kononovite (FMgNaO4S) was studied in r2SCAN meta-GGA, where its D_calc equals 2.95 g/cm³, its formation energy with respect to competing phases equals -13 meV atom⁻¹ and its cohesive energy (E_coh) equals 4.64 eV per atom. NaSnBr3 [R3c] was studied in r²SCAN+rVV10, where its net magnetization equals 0.00 μB/atom. NaLiNb2O6 [Pc] was studied in r2SCAN meta-GGA, where its high-frequency dielectric constant ε∞ equals 4.78, its frequency of the lowest Γ-point optical mode equals 96 1/cm, its frequency of the highest optical mode at the Γ point (LO–TO splitting included) equals 906 1/cm and its average frequency ω_avg of the polar lattice vibrations equals 184 1/cm. Within r2SCAN meta-GGA, MgN3Ti2 [Immm] is found to have a formation enthalpy of -1.70 eV per atom.